We ran PBEsol+SOC on rock-salt ThSe and found that its median phonon energy weighted by contribution to the resistivity at 77 K is 6.3 meV.

We ran DFT-r2SCAN on tetragonal Tm2Ni2Sn intermetallic [P4/mbm, tetragonal] and found that its median phonon energy weighted by contribution to the resistivity at 77 K is 11 meV.

When tetragonal Sr2PdPt3Al4 intermetallic [P-4m2, tetragonal] is calculated with PBEsol+SOC, the median phonon energy weighted by contribution to the resistivity at 77 K is 7.9 meV.

When orthorhombic Sr3In11 intermetallic [Immm, orthorhombic] is calculated with DFT-r2SCAN, the median phonon energy weighted by contribution to the resistivity at 77 K is 6.2 meV.